DFT results

BaLaRu₂Ge₂ (P4mm), neutral v_Ge (site 2 of 2), 24 atoms/cell / r²SCAN / density of states N(E) averaged over approximately EF ± 0.4 eV 0.660 states/eV per atom
Ti₄NbAl₁₁ (P4mm), Zr_Nb, substituted fraction x = 1/4 / PBEsol / density of states N(E) averaged over approximately EF ± 0.4 eV 0.440 states/eV per atom
L12 AuCu3 (Pm-3m), Mn substituting for Au, 1 in 8 / PBEsol / density of states N(E) averaged over approximately EF ± 0.4 eV 0.327 states/eV per atom / spin polarization ratio near the Fermi energy -11.70 % / total spin magnetic moment of the cell 3.495 μ_B / highest spin moment of any atom 3.563 μ_B
IrNiSi₄ (R-3m) / LDA / density of states N(E) averaged over approximately EF ± 0.4 eV 0.255 states/eV per atom
LuAg₄ (C2/m) / HISS / density of states N(E) averaged over approximately EF ± 0.4 eV 0.245 states/eV per atom
Hf₂Au₈Zn (C2/m), neutral Au_Hf, 33 atoms/cell / r2SCAN+SOC / density of states N(E) averaged over approximately EF ± 0.4 eV 0.299 states/eV per atom
WMnPd₁₄ (P4/mmm) / r2SCAN+rVV10 / density of states N(E) averaged over approximately EF ± 0.4 eV 0.957 states/eV per atom / spin polarization ratio near the Fermi energy -2.51 % / highest spin moment of any atom 4.215 μ_B
VRuRhZn (F-43m), Mo substituting for V, 1 in 8 / LDA / density of states N(E) averaged over approximately EF ± 0.4 eV 0.687 states/eV per atom
LaPtAs (P6₃/mmc), Al_As, substituted fraction x = 1/12 / HSE06 / density of states N(E) averaged over approximately EF ± 0.4 eV 0.233 states/eV per atom
HfSnS₂Te₂ (Cm) / rev-vdW-DF2 / density of states N(E) averaged over approximately EF ± 0.4 eV 0.331 states/eV per atom
W₂MoGe₂Si₄ (I4mm) / r2SCAN+SOC / density of states N(E) averaged over approximately EF ± 0.4 eV 0.137 states/eV per atom
Nb₄NiInC₂ (P-6m2), neutral In_Nb (site 2 of 2), 32 atoms/cell / r2SCAN+rVV10 / density of states N(E) averaged over approximately EF ± 0.4 eV 0.481 states/eV per atom
Rh₇Ga (Fm-3m), In_Ga, substituted fraction x = 1/4 / rev-vdW-DF2 / density of states N(E) averaged over approximately EF ± 0.4 eV 1.069 states/eV per atom
Cu3AlS4 (I-42m), P substituting for S, 1 in 16 / r2SCAN+D3(BJ)+SOC / density of states N(E) averaged over approximately EF ± 0.4 eV 0.591 states/eV per atom
Pt₅SnP (P4/mmm), neutral v_Pt (12-fold site), 28 atoms/cell / rev-vdW-DF2 / density of states N(E) averaged over approximately EF ± 0.4 eV 0.344 states/eV per atom
Ni8Cu3 (C2/m), neutral Cu-on-Ni antisite (next to 2 Cu and 10 Ni), 33-atom cell / PBEsol / density of states N(E) averaged over approximately EF ± 0.4 eV 1.410 states/eV per atom / spin polarization ratio near the Fermi energy -45.90 % / total spin magnetic moment of the cell 10.9 μ_B / highest spin moment of any atom 0.617 μ_B
La₆IrCo (R-3), Ru_Co, substituted fraction x = 1/4 / HSE06 / density of states N(E) averaged over approximately EF ± 0.4 eV 0.835 states/eV per atom
La₃Sb (Pm-3m), Ge_Sb, substituted fraction x = 1/8 / r2SCAN+SOC / density of states N(E) averaged over approximately EF ± 0.4 eV 1.125 states/eV per atom
AuCuSi₂ (P2/m), neutral Au_Si, 32 atoms/cell / PBEsol / density of states N(E) averaged over approximately EF ± 0.4 eV 0.235 states/eV per atom
CaAgZnSi₂ (I-4m2), neutral Si_Zn, 25 atoms/cell / r²SCAN / density of states N(E) averaged over approximately EF ± 0.4 eV 0.197 states/eV per atom
K₃ScTa₂O₉ (P-3m1) / r2SCAN+D3(BJ)-ATM / density of states N(E) averaged over approximately EF ± 0.4 eV 0.550 states/eV per atom
MnFeAl₂ (I-4m2), neutral v_Al (site 1 of 2), 36 atoms/cell / r2SCAN+rVV10 / density of states N(E) averaged over approximately EF ± 0.4 eV 0.454 states/eV per atom / spin polarization ratio near the Fermi energy -52.33 % / total spin magnetic moment of the cell 50.06 μ_B / highest spin moment of any atom 3.471 μ_B
La₄B₂O₃N₂ (Cm) / PBEsol / density of states N(E) averaged over approximately EF ± 0.4 eV 0.325 states/eV per atom / mixing energy relative to La₄B₂N₅ and La₄B₂O₅ in the C2/m structure -80.14 meV atom⁻¹
La₂Zn₄SnGe₃ (C222), Si_Ge (4-fold site), substituted fraction x = 1/9 / HSE06 / density of states N(E) averaged over approximately EF ± 0.4 eV 0.308 states/eV per atom
LaPt4Zn2Al (R-3m) / r2SCAN+SOC / density of states N(E) averaged over approximately EF ± 0.4 eV 0.421 states/eV per atom
Zr₂WSi₂ (P4/mbm) / HSE03 / density of states N(E) averaged over approximately EF ± 0.4 eV 0.296 states/eV per atom / maximum phonon frequency at Γ (simulation cell) 451.8 cm^-1
Y₄RuIr (C2/c) / HSE06 / density of states N(E) averaged over approximately EF ± 0.4 eV 0.624 states/eV per atom
Zr8Al4CN3 (P-3m1), Pb substituting for Al (site 2 of 2), 1 in 12 / rev-vdW-DF2 / density of states N(E) averaged over approximately EF ± 0.4 eV 0.382 states/eV per atom
HfTaS2Te2 (P3m1), As substituting for S (next to 3 Ta), 1 in 8 / rVV10 / density of states N(E) averaged over approximately EF ± 0.4 eV 0.467 states/eV per atom
PtPd4Ni4 (I4/mmm), neutral Ni vacancy, 27-atom cell / HSE06 (remark: doubtful: the run may have ended in a false, metastable or unconverged electronic or spin state) / density of states N(E) averaged over approximately EF ± 0.4 eV 0.359 states/eV per atom / spin polarization ratio near the Fermi energy -42.88 % / total spin magnetic moment of the cell 16.3 μ_B / highest spin moment of any atom 1.461 μ_B
Ag3Al5 (P2/m), neutral Al vacancy (next to 4 Ag and 8 Al), 32-atom cell / r2SCAN+rVV10 / density of states N(E) averaged over approximately EF ± 0.4 eV 0.322 states/eV per atom
BaAuZn₂Ge (I4mm), neutral Zn_Ge, 25 atoms/cell / r²SCAN / density of states N(E) averaged over approximately EF ± 0.4 eV 0.361 states/eV per atom